Simulation summary

1. La1 O6 Sn2 Ta1 (#225): SevenNet-0 (machine-learned potential) lowest zone-center optical phonon frequency (negative if imaginary) -228.1 cm-1
2. Cd4 S1 Se3 (#38): GGA-PBEsol V/N 27.4 Å^3/atom
3. Pd1 Pt1 Se1 Te3 (#156): r²SCAN compression modulus 49 GPa
4. In5As3S3 (Pmm2): r²SCAN ΔE<sub>f</sub> -0.52 eV/atom
5. Co1 Nb4 Ni1 W2 (#166): MACE-MPA-0 (machine-learned potential) elastic constant C<sub>44</sub> 60.57 GPa, ν<sub>H</sub> 0.361, polycrystalline longitudinal sound velocity 5.148 km/s, transverse elastic wave velocity in the polycrystal 2.399 km/s, Θ<sub>D</sub> (elastic) 319.9 K
6. Cs1 Se4 Ta1 Tl2 (#121): r²SCAN m<sub>h</sub>* (harmonic average over directions) 0.689 m0, modulus of rigidity (Hill average) 6.33 GPa, Hill-averaged Young's modulus 17.03 GPa, elastic constant C<sub>11</sub> 49.29 GPa, elastic constant C<sub>12</sub> 8.18 GPa
7. Hg3 Mg3 Se5 Te1 (#156): MACE-MPA-0 (machine-learned potential) lowest zone-center optical phonon frequency (negative if imaginary) 16.81 cm-1
8. O6 S1 Y2 (#121): LDA m<sub>h</sub>* (harmonic average over directions) 2.552 m0
9. Mg1 Pd6 Ta1 (#123): HSE06 calculated VBM–CBM gap 0.00 eV
10. As1 Ga1 In1 P1 (#25): r²SCAN unit-cell parameter a 4.073 Å, cell parameter along the b axis 4.082 Å, unit cell dimension c 17.45 Å, density 4.988 g/cm^3, average nearest-neighbor distance ⟨d<sub>NN</sub>⟩ 2.467 Å
11. La1 O2 Sc1 Se1 (#63): GGA-PBEsol V/N 17.5 Å^3/atom
12. Au1 Ga1 Ni1 Ti1 (#216), on the lattice of TiPdNiGa: LDA (VWN) net magnetization 0.00 μB/atom
13. Ba3 Ca1 Se2 Te2 (#44): AM05 electron effective mass m* 0.35 m0
14. Al3 Ba7 O2 (#65): GGA-PBEsol ΔE<sub>f</sub> -0.94 eV/atom
15. Bi1 Te1 (#225), +0.75% biaxial strain in the (001) plane: GGA-PBEsol density of states within about 0.2 eV of the Fermi energy 0.772 states/eV per atom, average band velocity magnitude at E<sub>F</sub> 11.97 10⁵ m/s, strain energy per atom 1.536 meV per atom, mean in-plane normal stress in the tension-positive convention 1.034 GPa
16. YTiPt6 (P4/mmm): WC density of states within about 0.2 eV of the Fermi energy 0.487 states/eV per atom